According to PBEsol on r2SCAN geometries, interstitial O (2.0 Å into the amorphous Al2O3 from the electrode's outer plane; nearest its centre are O at 0.0 Å, Ta at 1.8 Å and Al at 1.9 Å) in a stack of amorphous Al2O3 between TaN(001) electrodes with 4.8 more O per nm² (remark: atoms' shifts narrowly missed their lab check; one small model of the interface; the stack has a lower, rebuilt form; includes a wider rearrangement of the stack; atoms move off their sites) has an initial-state Ta 4f binding energy shift due to the defect, for a single atom 1.8 Å from the defect centre of -0.09 eV, an initial-state Al 2p binding energy shift due to the defect, for a single atom 1.9 Å from the defect centre of -0.70 eV, a defect-induced O 1s core-level binding energy shift (initial-state approximation, single atom at 2.5 Å from the defect centre, lower-valued of 2 groups there) of -0.66 eV, an initial-state contribution to the defect-induced O 1s binding-energy shift ΔE_B of an individual atom 2.5 Å from the defect center (algebraically higher of 2 distinct shifts at that distance) of -0.31 eV, an initial-state O 1s binding energy shift due to the defect, for a single atom 2.8 Å from the defect centre of -0.87 eV and an initial-state N 1s binding energy shift due to the defect, for a single atom 2.9 Å from the defect centre of -0.18 eV.